{"compound": "Sc₃Hf₂Sb₃ (scandium hafnium antimonide)", "space_group": "P6₃/mcm", "method": "DFT-r2SCAN", "bulk modulus [GPa]": 96}
{"compound": "Ta-Pd-Cu compound TaPd₂Cu", "space_group": "Pmmn", "method": "DFT-r2SCAN", "bulk modulus [GPa]": 216}